Calculated properties

According to HSE06, CsLiCdSe2 (No. 5) has a computed band gap of 2.6 eV.
According to PET-OMat-S (machine-learned potential), Sc2Hf2CoIrCu2 (No. 115) has a shear modulus (Hill average) of 46.65 GPa, a Young's modulus (Hill average) of 125.3 GPa, an elastic constant C11 of 204.1 GPa, an elastic constant C12 of 81.98 GPa, an elastic constant C13 of 112.2 GPa and an elastic constant C33 of 176.8 GPa.
At the LDA level, Ba3SiO (No. 74) shows a formation energy of -1.5 eV per atom.
According to r2SCAN, Ba2HfNbO6 (No. 225) (+3% biaxial strain in the (111) plane) (remark: doubtful) has an energy relative to the unstrained cell of 23.50 meV/atom.
At the MACE-MPA-0 (machine-learned potential) level, MgV3Fe8 (No. 160) shows a shear modulus (Hill average) of 72.88 GPa, a Young's modulus (Hill average) of 188.1 GPa, an elastic constant C11 of 256.2 GPa, an elastic constant C12 of 102.4 GPa, an elastic constant C13 of 93.25 GPa and an elastic constant C33 of 256.0 GPa.
At the PBEsol level, HfTiAg (No. 107) shows a volume of 18 Å³ per atom.
At the r2SCAN level, LaFe3O4 (No. 223) (on the lattice of LaAg3O4) shows a mean distance to the nearest neighbour of 2.223 Å and a mean distance from the Fe site to its 4 nearest neighbours of 2.162 Å.
According to r2SCAN, AlGa3AsSb3 (P3m1) (+2% biaxial strain in the (0001) plane) has a volume of 28 Å³ per atom.